Calculated properties

compound  symmetry  system  functional  remark  electron effective mass m* [m_e]
BaFCl  P4/nmm  -1.5% biaxial strain in the (100) plane  GGA-PBEsol  -  0.54
CdMg4SSe4  Imm2  -  GGA-PBEsol  -  0.18
Ge4SSeTe2  -  two-dimensional structure  GLLB-SC  -  0.32
In2BAlN4  I-4  -  GGA-PBEsol  -  0.21
Sc2O3  C2/m  -3.6% uniaxial strain along [001]  r²SCAN  -  3.23
Ga2PAs  Pm  +2.4% biaxial strain in the (010) plane, other dimensions held  GGA-PBE  doubtful: the gap is so narrow that the bands may be inverted  0.03
Ta3VO10  Pm  at 5 GPa  GLLB-SC  doubtful  2.53
TaSbO5  Amm2  -  mBJ  -  0.54
GaTaC2  P6_3mc  -  GGA-PBE  -  0.42
InGaO3  R-3  -  r²SCAN  -  0.21
hexagonal BN  -  -2.25% biaxial strain in the (0001) plane, other dimensions held  DFT-LDA  -  0.51
WMoS4  P-6m2  +2.4% biaxial strain in the (0001) plane, other dimensions held  PBEsol+SOC  -  0.61
MgCdZnO3  P3m1  -3% biaxial strain in the (0001) plane, other dimensions held  GGA-PBE  -  0.23
GeSi7C8  P3m1  +2% uniaxial strain along [0001], other dimensions held  GGA-PBEsol  -  0.36
Ca2H2ClBr  P4mm  -  GGA-PBE  -  0.68
La4HfZr2O12  R-3  -  GGA-PBEsol  -  1.39
LiICl2  R-3m  -  DFT-LDA  -  1.17
Pb2ZrTiO6  P4/mmm  at 3 GPa  GGA-PBEsol  doubtful  0.73
TiSiC2  P3m1  -  GGA-PBEsol  -  0.67
Sc3AlN4  P-43m  +0.75% uniaxial strain along [110]  r²SCAN  -  0.48
ScLaBiAlO6  R3  -  r²SCAN  -  0.48
ScFeTa2O8  Imm2  -  GGA-PBE  doubtful  2.12
WMoS2Se2  P-6m2  -  GFN1-xTB (tight binding)  doubtful: it relaxed to a cell whose proportions differ from the given one's by over 8%  0.83
PdTe2  -  two-dimensional structure, -2% biaxial strain in its plane  GLLB-SC  -  1.13
LaHO2  P2_1/m  -  r²SCAN  -  0.56
ZnTlGaO4  R3m  -  WC  -  0.12
Ge3SiO8  P2/m  +2% biaxial strain in the (100) plane, other dimensions held  revTPSS  -  0.22
LaLuO3  R-3c  -  GGA-PBEsol  -  0.60
HfTiZr2O8  I-42m  +1.5% uniaxial strain along [001], other dimensions held  GGA-PBE  -  2.96
Ba2BiTaO6  R-3  +1% uniaxial strain along [0001]  GGA-PBEsol  -  0.48
BaSrHfSnO6  F-43m  -  r²SCAN  -  0.36
ScInN2  C2/m  -2.25% biaxial strain in the (001) plane  r²SCAN  -  0.45